amorphous In$_2$O$_3$, In atom (neighbours O at 2.07, 2.19, 2.25, 2.26 and 2.59 Å; H at 1.84 Å; nearest metal In at 3.23 Å; 1.84 Å from the defect) at an O vacancy holding two H (charge 0; as two H on metals; the missing O was bonded to 4 In; nearest metals In at 2.0 Å, In at 2.1 Å, In at 2.9 Å, In at 3.2 Å and In at 3.6 Å) / r2SCAN ΔSCF (remark: not checked against measurements; a learned potential made the glass; the structure isn't a minimum in HSE06) / In 3d chemical shift in binding energy, referenced to the average of all In sites in the defect-free film 0.34 eV
parallel bilayer InSe sliding from the AbbA BccB to the AbbA CaaC configuration, layers pressed together at 1 GPa, registry given from bottom to top, anions as capital letters / r2SCAN+rVV10 (remark: not checked against measurements) / in-plane lattice constant held at the single-layer value 4.005 angstrom / change in the electrostatic potential rise from the vacuum below to the vacuum above 7.0 mV / switchable 2D polarization (half the absolute change in out-of-plane dipole moment per unit area) 0.031 pC/m / sliding energy barrier 30.34 meV per unit cell / area-normalized sliding barrier 2.184 meV/Å² / theoretical shear strength for interlayer slip 473 MPa
process PtF(g) + e⁻ → Pt⁺(g) + F(g) + 2e⁻ / ωB97M-V//ωB97X-D3(BJ) (remark: not checked against measurements; includes a large, rough spin-orbit shift) / reaction threshold energy from thermochemistry at 0 K 12.27 eV
exchange reaction HF + [VOF$_4$(H$_2$O)]⁻ ⇌ H$_2$O + [VF$_5$(OH)]⁻ in aq. solution / LC-ωPBE-D3(BJ)/SMD//B3LYP-D4 with no outer waters (remark: not checked against measurements, and ωB97M-V/SMD's mean absolute error on binding constants is 8.1 log units) / common logarithm of the reaction equilibrium constant at 25 °C -17.7
Al1 Cu3 (Pmmn, No. 59), native aluminum interstitial ($\mathrm{Al_{i}}$), with lattice parameters ordered a < b / r2SCAN + defect scattering theory (remark: not checked against measurements; may not be converged with the cell's size; a host atom left its site as it relaxed; may depend on the cell's size; another form has nearly the same energy) / direction-averaged residual resistivity per atomic percent in the dilute limit 8.69 μΩ cm per at.% / dilute-limit defect resistivity per at.% for current along a 6.45 μΩ cm per at.% / dρ_0,b/dc (c → 0) 11.2 μΩ cm per at.% / Δρ$_0$,c per at.% in the dilute limit 8.42 μΩ cm per at.%
HN(CH$_3$)$_2$ on the Si/Ti-terminated C54 TiSi$_2$(131) surface (a < b < c setting) / detailed balance with unit sticking on rev-vdW-DF2 (remark: this method missed its lab check on binding energies) / log10 of the thermal desorption rate constant k$_{des}$ in s⁻¹ at 200 °C -0.4 / log10 of the thermal desorption rate constant k$_{des}$ in s⁻¹ at 300 °C 2.5 / log10 of the thermal desorption rate constant k$_{des}$ in s⁻¹ at 400 °C 4.5
gas-phase dissociative electron attachment e⁻ + SiEt2Cl2 → SiEtCl2 + C2H5⁻ / PBE0-D3(BJ)//ωB97X-D3(BJ) (remark: not checked against measurements) / reaction threshold energy from thermochemistry at 0 K 4.02 eV
gas-phase dissociation SiH3(NEtMe) → SiH2(NEtMe) + H / B2GP-PLYP-D3(BJ)//ωB97X-D3(BJ) (remark: not checked against measurements) / bond dissociation energy at 0 K 3.69 eV
the gas-phase ligand exchange Al(CH3CH(CH3)O)(CH3)2 + SiH2Cl2 → Al(CH3CH(CH3)O)(CH3)Cl + SiH2ClCH3 / ωB97X-D3(BJ) / ΔS‡ (298 K, 1 bar, singlet path, vs. separated reactants) -205.7 J/(mol K) / zero-point energy correction to the activation enthalpy from separated reactants (singlet pathway) 7.2 kJ mol⁻¹
wurtzite beryllium oxide, silicon dopant on a beryllium site (SiBe), electrically neutral, 1x10^20 defects/cc / HSE06 (partly with r2SCAN force constants) + T-matrix and Boltzmann transport (remark: the same calculation in r2SCAN missed its lab check) / average phonon-defect scattering rate at 3 THz due to force-constant changes only 28 ns⁻¹ / average phonon-defect scattering rate at 4 THz due to force-constant changes only 190 ns⁻¹ / average phonon-defect scattering rate at 6 THz due to force-constant changes only 170 ns⁻¹ / average phonon-defect scattering rate at 8 THz due to force-constant changes only 150 ns⁻¹ / average phonon-defect scattering rate at 12 THz due to force-constant changes only 130 ns⁻¹ / average phonon-defect scattering rate at 16 THz due to force-constant changes only 140 ns⁻¹
amorphous 10:1:1 indium-gallium-zinc oxide, In atom (with a share of the trapped electrons; neighbours O at 2.07, 2.11 and 2.13 Å; nearest metal In at 3.17 Å; 3.86 Å from the defect) at an O vacancy holding one H (charge -1; as H on metal; the missing O was bonded to 3 In; nearest metals In at 2.1 Å, In at 2.1 Å, In at 3.1 Å, In at 3.6 Å and Ga at 3.7 Å) / LAK on r2SCAN geometries (remark: such values missed their lab check, which had only other elements; a learned potential made the glass; it may ionize in a larger cell; metals trap two of the electrons, and in HSE06 such forms are almost never as stable as charge +1; includes a lasting rearrangement of the glass) / indium-115 quadrupolar coupling C_Q 171 MHz / asymmetry η$_Q$ of the quadrupole coupling tensor 0.57
CoCp(CO)2 adsorbed on Ge(100)-(2×1), with one H on each dimer atom, 0.78 intact molecules per nm² / r2SCAN+rVV10 / Q$_{Bader}$(adsorbate), net -0.03 e / ΔE$_{vac}$ on adsorption -0.15 eV
gaseous WH2, name: tungsten dihydride / binary-encounter-Bethe (BEB) theory on Hartree-Fock orbitals with an ωB97M-V threshold (remark: not checked against measurements; Hartree-Fock's electronic state may differ from DFT's) / peak total electron-impact ionisation cross-section 7.07 Å² / peak position of the electron-impact ionization cross section 60 eV
pentatitanium trisilicide (P6$_3$/mcm, No. 193), diffusion of interstitial copper / r²SCAN / local magnetic moment on Cu in the transition state 0.0 μB / relaxation volume at the saddle point 12.8 Å³ / shortest Cu–Ti separation in the transition-state geometry 2.22 angstrom / shortest Cu–Si separation in the transition-state geometry 2.87 angstrom
unsaturated bond on a Si atom bonded to three N atoms, close to the interface of Si$_3$N$_4$ on the polar faces of GaN, 1.0 Å into the amorphous Si3N4 from interface 2, the N face, (000-1), of GaN against Si3N4, total charge 0, reaction: Si• + H2 → Si-H + H / r2SCAN+rVV10 (remark: one path at one site in one model; not checked against measurements) / activation barrier in the forward direction 0.56 eV
InGaZnO$_4$ (amorphous, low density, 4.75 g/cm³), In atom (bonded to 5 O; to 6 O without the defect; 2.94 Å from the defect) at interstitial H (charge -1; as a hydroxyl; nearest metals Zn at 2.4 Å, In at 2.7 Å, In at 2.8 Å, Zn at 2.9 Å and In at 2.9 Å) / LAK on r2SCAN geometries (remark: such values missed their lab check, which had only other elements; a learned potential made the glass; metals trap two of the electrons, and in HSE06 such forms are almost never as stable as charge +1; includes a lasting rearrangement of the glass; the sign means little, as η is near 1) / indium-115 quadrupolar coupling C_Q -84 MHz
hydrogen ingress at the Al/Sc-terminated (111) face of Al$_3$Sc, adsorbed hydrogen at 10.3 atoms per nm² (9 per cell), only the most loosely bound atom leaving the adlayer, from its most favorable surface site to its most favorable site at most 2.15 Å below the surface / BEEF-vdW on rescaled rev-vdW-DF2 geometries (remark: not checked against measurements; the saddle leads to a state with another adatom moved) / overall activation energy (no ZPE) 0.62 eV
zinc blende Si$_{0.5}$Ge$_{0.5}$, boron interstitial ($\mathrm{B_{i}}$), an ordered alloy, charge 0, spin 1/2, about Cs symmetry, nucleus: Ge with 4 Si at 2.41 to 2.47 Å, 3.47 Å from the atom with the most spin / r2SCAN on HSE06 geometries (remark: this charge is never the stable one; the isotropic part lacks core polarization) / isotropic component of the germanium-73 hyperfine tensor -23.3 MHz / ⁷³Ge dipolar hyperfine constant T (A∥ = a$_{iso}$ + 2T) 0.86 MHz
SiO2 on the polar faces of 4H-SiC (model 2), Si atom (bonded to 4 C at 1.85 to 1.88 Å; 1.8 Å from the defect's centre; 1.4 Å into the 4H-SiC from the interface at the C face (000-1) of 4H-SiC) at a C dangling bond (backed by three Si) (charge 0; spin moment 1 μB; 1.0 Å into the 4H-SiC from the interface at the C face (000-1) of 4H-SiC) in a stack / HSE06 ΔSCF (remark: atoms' shifts narrowly missed their lab check; one small model of the interface; the mean of any spin-split line; the frozen core made Si's shifts 12% too large in test molecules) / Si 2p core-level shift relative to the same atom in the defect-free structure -0.04 eV
α-cristobalite SiO$_2$(101) with 4.9 Q³ silanols/nm², C atom (in C3H8ClOSi; bonded to 3 H and C) of the adsorbed product of the step O-Si(nPr)Cl2* + H2O → O-Si(nPr)Cl(OH)* + HCl (earlier: Si(nPr)Cl3 binds at O-H and loses Cl as HCl), areal coverage of 0.61 per square nanometer / HSE06 ΔSCF on r2SCAN+rVV10 geometries (remark: not checked against measurements; the product may have lower forms) / core-level C 1s binding-energy shift (relative to C bonded to 3 H and C in gaseous Si(nPr)Cl3) -0.84 eV
h-BN (P63/mmc), Er on B's site / r2SCAN+rVV10 / non-4f unpaired-electron count for net charge +1 1 / non-4f unpaired-electron count for net charge 0 0.0 / non-4f unpaired-electron count for net charge -1 1
gaseous IrO2I, name: iododioxoiridium / ωB97M-V//ωB97X-D3(BJ) (remark: not checked against measurements; unsure, as CCSD(T) disagrees; probably a little low, as the bonds to iodine come out too short) / EA_vert 2.31 eV
supported Ni_4 cluster on bare WC(0001), W-terminated, no reaction with the surface / RPBE (remark: the same calculation in r2SCAN+rVV10 missed its lab check) / energy of the heaped or upright form less the flat-lying form 1.45 eV
Cu(111) slab with a NH$_2$ adsorbate layer, cell cross-section 0.9 nm^2 / r2SCAN+rVV10//rev-vdW-DF2 / mean formation energy per adsorbate at 1.1 per nm², against NH$_3$(g) and H$_2$(g) -0.10 eV / mean formation energy per adsorbate at 4.4 per nm², against NH$_3$(g) and H$_2$(g) -0.12 eV / mean formation energy per adsorbate at 6.7 per nm², against NH$_3$(g) and H$_2$(g) -0.09 eV / mean formation energy per adsorbate at 8.9 per nm², against NH$_3$(g) and H$_2$(g) -0.12 eV / mean formation energy per adsorbate at 11.1 per nm², against NH$_3$(g) and H$_2$(g) 0.21 eV / mean formation energy per adsorbate at 13.3 per nm², against NH$_3$(g) and H$_2$(g) 0.40 eV
an O vacancy with added H near the interface of amorphous SiO2 on amorphous InGaZnO4 (model 2), 3.4 Å into the amorphous InGaZnO4 from interface 2 / r²SCAN (remark: one site in one model; shallow levels aren't counted; the passivant doesn't stay bonded at the defect; includes a wider rearrangement of the stack; its depth differs with its charge) / stable charge state q at E$_F$ = E$_V$ (amorphous InGaZnO$_4$) 3 e / charge state of lowest formation energy at the conduction band minimum of amorphous InGaZnO$_4$ 1 e
AuAl2 (Fm-3m) / r²SCAN / formation enthalpy -0.49 eV atom⁻¹; vs experimental value: formation enthalpy = -30.2 kcal/mol (298 K)
amorphous In-Ga-Zn oxide (In:Ga:Zn = 3:2:1), O vacancy (charge +1; the missing O was bonded to 1 In, 1 Ga and 1 Zn; nearest metals Zn at 2.1 Å, In at 2.4 Å, Ga at 2.4 Å, Ga at 2.6 Å and Zn at 3.2 Å) / LAK on r2SCAN geometries (remark: not checked against measurements; a learned potential made the glass; this form is never the stable one in HSE06) / standard deviation of the complete electron paramagnetic resonance line shape from hyperfine coupling to indium, gallium and hydrogen nuclei 124.1 mT / overall ESR hyperfine broadening from In, Ga and H nuclei (standard deviation σ, single dominant nucleus excluded) 51.0 mT / spin delocalization (participation ratio, fraction of the ~170-atom cell) 0.049
monolayer GeS in the SnS structure, at +2% strain along the zigzag axis with the other axis held, uniform polarization reversal at fixed lattice, s is the path length over all atoms / r2SCAN+rVV10 (remark: not checked against measurements) / E(s = 0.21 Å) − E(s = 0) 101.6 meV per 4-atom cell / E(s = 0.43 Å) − E(s = 0) 359.2 meV per 4-atom cell / E(s = 0.71 Å) − E(s = 0) 568.8 meV per 4-atom cell / E(s = 1.18 Å) − E(s = 0) 275.4 meV per 4-atom cell / E(s = 1.52 Å) − E(s = 0) 239.8 meV per 4-atom cell
the gas-phase dissociative electron attachment e⁻ + ZnH(NMe2) → ZnH⁻ + NMe2 / ωB97M-V//ωB97X-D3(BJ) (remark: not checked against measurements) / reaction threshold energy from thermochemistry at 0 K 2.12 eV
Al1 Ir1 (Pm-3m, No. 221), one H atom captured by the Al monovacancy / RPBE on rescaled r2SCAN geometries (remark: not checked against measurements; the real crystal is probably full of vacancies, unlike this ideal one) / base-10 logarithm of the number of vacancies per host atom needed to bind half of the hydrogen atoms at 100 °C -12.6 / base-10 logarithm of the number of vacancies per host atom needed to bind half of the hydrogen atoms at 400 °C -7.4 / base-10 logarithm of the number of vacancies per host atom needed to bind half of the hydrogen atoms at 800 °C -5.0
reaction CH$_3$NCH* + O* → CH$_3$NC* + OH* on the Ru(0001) surface / RPBE//rev-vdW-DF2 / activation barrier with respect to the separately adsorbed reactants 1.83 eV
monoclinic P21/c HfO$_2$ with 3.12% cation-site Mg doping and 1.56% of O sites vacant for charge compensation, coherent with the (001) plane of the polar phase at +1% biaxial strain, in its own most stable orientation, one SQS supercell (Hf$_{31}$MgO$_{63}$) / r2SCAN+rVV10 / ECN of Mg 5.8 / average bond length of Mg 2.124 angstrom / ECN of Hf 6.7 / average bond length of Hf 2.129 angstrom / ECN of O 3.4 / average bond length of O 2.130 angstrom